{"compound": "Ru₄GeSi₃", "space_group": "R3, #146", "method": "PET-OMat-S (machine-learned potential)", "GH [GPa]": 82.60, "Hill-averaged Young's modulus [GPa]": 216.1, "elastic modulus C11 [GPa]": 320.5, "elastic modulus C12 [GPa]": 134.7, "elastic modulus C13 [GPa]": 110.6, "elastic modulus C33 [GPa]": 334.9}
{"compound": "Co₃NiCu₄", "space_group": "C2, #5", "method": "MACE-MPA-0 (machine-learned potential)", "GH [GPa]": 73.49, "Hill-averaged Young's modulus [GPa]": 191.5, "Voigt-Reuss-Hill Poisson ratio ν_VRH": 0.303, "polycrystalline longitudinal elastic wave velocity vl [km/s]": 5.409, "transverse sound velocity vt of the polycrystalline aggregate [km/s]": 2.876, "elastic-constant Debye temperature TD [K]": 424.6}
{"compound": "ZrMg", "space_group": "Pm3̄m, #221", "method": "PET-OMAD-S (machine-learned potential)", "GH [GPa]": 29.15, "Hill-averaged Young's modulus [GPa]": 76.72, "Voigt-Reuss-Hill Poisson ratio ν_VRH": 0.316}
{"compound": "Li₂VSe₂", "space_group": "Fmm2, #42", "method": "PET-OMat-S (machine-learned potential)", "GH [GPa]": 16.28, "Hill-averaged Young's modulus [GPa]": 41.58, "maximum zone-centre phonon frequency ω_max of the modelled cell [cm^-1]": 407.1, "ΔE relative to the P4̄m2 ordered structure (67% unlike pairs) [meV per atom]": 44.23}
{"compound": "NbW2Ta", "space_group": "P4mm", "method": "PET-OMat-S (machine-learned potential)", "GH [GPa]": 70.48, "Hill-averaged Young's modulus [GPa]": 191.7, "elastic modulus C11 [GPa]": 346.5, "elastic modulus C12 [GPa]": 179.4, "elastic modulus C13 [GPa]": 170.9, "elastic modulus C33 [GPa]": 318.1}
{"compound": "Cd₂SeTe", "space_group": "P3m1, #156", "method": "GGA-PBE", "GH [GPa]": 13.54, "Hill-averaged Young's modulus [GPa]": 36.42, "elastic modulus C11 [GPa]": 58.38, "elastic modulus C12 [GPa]": 32.14, "elastic modulus C13 [GPa]": 26.29}
{"compound": "Li2CdGeSe4", "space_group": "I-42m", "method": "GGA-PBE", "GH [GPa]": 14.49, "Hill-averaged Young's modulus [GPa]": 37.98, "elastic modulus C11 [GPa]": 50.36, "elastic modulus C12 [GPa]": 32.33, "elastic modulus C13 [GPa]": 25.24}
{"compound": "FeCo₇", "space_group": "Pmm2, #25", "method": "EAM (force field)", "GH [GPa]": 60.45, "Hill-averaged Young's modulus [GPa]": 163.2, "Voigt-Reuss-Hill Poisson ratio ν_VRH": 0.350, "polycrystalline longitudinal elastic wave velocity vl [km/s]": 5.481, "transverse sound velocity vt of the polycrystalline aggregate [km/s]": 2.634, "elastic-constant Debye temperature TD [K]": 394.6}
{"compound": "BaSrZr2O6", "space_group": "Pmm2", "method": "SevenNet-0 (machine-learned potential)", "GH [GPa]": 74.75, "Hill-averaged Young's modulus [GPa]": 191.1, "Voigt-Reuss-Hill Poisson ratio ν_VRH": 0.278, "polycrystalline longitudinal elastic wave velocity vl [km/s]": 6.638, "transverse sound velocity vt of the polycrystalline aggregate [km/s]": 3.679, "elastic-constant Debye temperature TD [K]": 493.2}
{"compound": "MgCoO₂", "space_group": "P3m1, #156", "method": "rigid-ion Morse (force field)", "GH [GPa]": 31.45, "Hill-averaged Young's modulus [GPa]": 86.62, "elastic modulus C11 [GPa]": 170.5, "elastic modulus C12 [GPa]": 111.2, "elastic modulus C13 [GPa]": 98.60, "elastic modulus C33 [GPa]": 124.4}
{"compound": "CoPtNi2", "space_group": "R-3m", "method": "EAM (force field)", "GH [GPa]": 59.50, "Hill-averaged Young's modulus [GPa]": 161.0, "elastic modulus C11 [GPa]": 282.6, "elastic modulus C12 [GPa]": 147.6, "elastic modulus C13 [GPa]": 124.2, "elastic modulus C33 [GPa]": 286.8}
{"compound": "BiNiO₃", "space_group": "R3c, #161", "method": "MACE-MPA-0 (machine-learned potential)", "remark": "doubtful: it relaxed to a cell whose proportions differ from the given one's by over 8%", "GH [GPa]": 62.51, "Hill-averaged Young's modulus [GPa]": 162.7, "elastic modulus C11 [GPa]": 250.2, "elastic modulus C12 [GPa]": 125.2, "elastic modulus C13 [GPa]": 93.13, "elastic modulus C33 [GPa]": 155.0}
{"compound": "BaPbHf₂O₆", "space_group": "P4/mmm, #123", "method": "GGA-PBEsol", "GH [GPa]": 98.55, "Hill-averaged Young's modulus [GPa]": 249.5, "elastic modulus C11 [GPa]": 350.5, "elastic modulus C12 [GPa]": 92.87, "elastic modulus C13 [GPa]": 89.18}
{"compound": "Sn4Si3C", "space_group": "Pm", "method": "PET-OMAD-S (machine-learned potential)", "GH [GPa]": 29.49, "Hill-averaged Young's modulus [GPa]": 75.78}
{"compound": "YTaP₂Cl₂", "space_group": "R3̄m, #166", "method": "PET-OMat-S (machine-learned potential)", "GH [GPa]": 16.36, "Hill-averaged Young's modulus [GPa]": 45.09, "elastic modulus C11 [GPa]": 93.31, "elastic modulus C12 [GPa]": 68.28, "elastic modulus C13 [GPa]": 48.64, "elastic modulus C33 [GPa]": 62.82}
{"compound": "Al₃P₂Sb", "space_group": "P3m1, #156", "method": "GGA-PBEsol", "GH [GPa]": 36.08, "Hill-averaged Young's modulus [GPa]": 92.49, "elastic modulus C11 [GPa]": 122.1, "elastic modulus C12 [GPa]": 45.62, "elastic modulus C13 [GPa]": 39.66}
{"compound": "ZnGeN₂", "space_group": "R3m, #160", "method": "PET-MAD-S 1.6 (machine-learned potential)", "GH [GPa]": 88.22, "Hill-averaged Young's modulus [GPa]": 223.4, "elastic modulus C11 [GPa]": 303.8, "elastic modulus C12 [GPa]": 107.6, "elastic modulus C13 [GPa]": 71.30, "elastic modulus C33 [GPa]": 326.3}
{"compound": "TiVO₄", "space_group": "P2₁/m, #11", "method": "MACE-MPA-0 (machine-learned potential)", "GH [GPa]": 24.41, "Hill-averaged Young's modulus [GPa]": 68.04, "Voigt-Reuss-Hill Poisson ratio ν_VRH": 0.394, "polycrystalline longitudinal elastic wave velocity vl [km/s]": 7.243, "transverse sound velocity vt of the polycrystalline aggregate [km/s]": 3.031, "elastic-constant Debye temperature TD [K]": 397.3}
{"compound": "FeCo₂Ni₃", "space_group": "C2/m, #12", "method": "EAM (force field)", "GH [GPa]": 67.43, "Hill-averaged Young's modulus [GPa]": 178.5}
{"compound": "In₂GaP₃", "space_group": "P3m1, #156", "method": "PET-MAD-S 1.6 (machine-learned potential)", "GH [GPa]": 35.69, "Hill-averaged Young's modulus [GPa]": 91.19, "elastic modulus C11 [GPa]": 120.8, "elastic modulus C12 [GPa]": 44.67, "elastic modulus C13 [GPa]": 36.14, "elastic modulus C33 [GPa]": 139.5}
{"compound": "Ga₄NSb₃", "space_group": "P4̄3m, #215", "method": "PET-MAD-S 1.6 (machine-learned potential)", "GH [GPa]": 30.67, "Hill-averaged Young's modulus [GPa]": 79.12, "elastic modulus C11 [GPa]": 93.21, "elastic modulus C12 [GPa]": 47.57, "elastic modulus C44 [GPa]": 37.38}
{"compound": "LiNO₃", "space_group": "R3̄c, #167", "method": "SevenNet-0 (machine-learned potential)", "GH [GPa]": 21.89, "Hill-averaged Young's modulus [GPa]": 55.42, "Voigt-Reuss-Hill Poisson ratio ν_VRH": 0.266, "polycrystalline longitudinal elastic wave velocity vl [km/s]": 5.495, "transverse sound velocity vt of the polycrystalline aggregate [km/s]": 3.102, "elastic-constant Debye temperature TD [K]": 475.7}
{"compound": "PdFe", "space_group": "C2/m, #12", "method": "EAM (force field)", "GH [GPa]": 52.71, "Hill-averaged Young's modulus [GPa]": 143.8, "Voigt-Reuss-Hill Poisson ratio ν_VRH": 0.364, "polycrystalline longitudinal elastic wave velocity vl [km/s]": 4.929, "transverse sound velocity vt of the polycrystalline aggregate [km/s]": 2.278, "elastic-constant Debye temperature TD [K]": 322.7}
{"compound": "wurtzite CdSe", "space_group": "P6₃mc, #186", "method": "LDA", "GH [GPa]": 14.77, "Hill-averaged Young's modulus [GPa]": 40.99, "elastic modulus C11 [GPa]": 81.31, "elastic modulus C12 [GPa]": 54.21, "elastic modulus C13 [GPa]": 45.73, "measured": "shear modulus 15.3 GPa, Young's modulus 42 GPa, C11 70.46 GPa (hexagonal, single crystal, 298 K), C12 45.2 GPa (hexagonal, single crystal, constant electric field), C13 39.3 GPa (hexagonal, single crystal, constant electric field)"}
{"compound": "Ag₂BiNbO₆", "space_group": "R3̄, #148", "method": "PET-OMat-S (machine-learned potential)", "GH [GPa]": 54.66, "Hill-averaged Young's modulus [GPa]": 144.6, "Voigt-Reuss-Hill Poisson ratio ν_VRH": 0.323, "polycrystalline longitudinal elastic wave velocity vl [km/s]": 5.241, "transverse sound velocity vt of the polycrystalline aggregate [km/s]": 2.680, "elastic-constant Debye temperature TD [K]": 376.5}
{"compound": "rock salt YN", "space_group": "Fm3̄m, #225", "method": "GGA-PBEsol", "GH [GPa]": 128.9, "Hill-averaged Young's modulus [GPa]": 309.0, "elastic modulus C11 [GPa]": 348.5, "elastic modulus C12 [GPa]": 82.30, "elastic modulus C44 [GPa]": 126.1}
{"compound": "BaTaNb2O6", "space_group": "Amm2", "method": "MACE-MPA-0 (machine-learned potential)", "GH [GPa]": 46.40, "Hill-averaged Young's modulus [GPa]": 126.2}
{"compound": "CoAg₂NiAl₄", "space_group": "I4mm, #107", "method": "SevenNet-l3i5 (machine-learned potential)", "GH [GPa]": 20.87, "Hill-averaged Young's modulus [GPa]": 59.60, "elastic modulus C11 [GPa]": 200.1, "elastic modulus C12 [GPa]": 86.92, "elastic modulus C13 [GPa]": 129.6, "elastic modulus C33 [GPa]": 151.8}
{"compound": "InGaN2", "space_group": "P3m1", "method": "GGA-PBE", "GH [GPa]": 69.45, "Hill-averaged Young's modulus [GPa]": 178.6, "elastic modulus C11 [GPa]": 231.5, "elastic modulus C12 [GPa]": 93.05, "elastic modulus C13 [GPa]": 79.39}
{"compound": "TaWMo₃P₅", "space_group": "P3m1, #156", "method": "PET-MAD-S 1.6 (machine-learned potential)", "GH [GPa]": 126.1, "Hill-averaged Young's modulus [GPa]": 312.8, "elastic modulus C11 [GPa]": 320.9, "elastic modulus C12 [GPa]": 97.53, "elastic modulus C13 [GPa]": 144.1, "elastic modulus C33 [GPa]": 424.2}
{"compound": "NbMoSe₂Te₂", "space_group": "P2/m, #10", "method": "SevenNet-l3i5 (machine-learned potential)", "GH [GPa]": 7.69, "Hill-averaged Young's modulus [GPa]": 19.95}
{"compound": "hexagonal La₂O₃", "space_group": "P3̄m1, #164", "method": "SevenNet-l3i5 (machine-learned potential)", "GH [GPa]": 31.85, "Hill-averaged Young's modulus [GPa]": 87.24, "elastic modulus C11 [GPa]": 190.6, "elastic modulus C12 [GPa]": 115.9, "elastic modulus C13 [GPa]": 76.32, "elastic modulus C33 [GPa]": 127.4}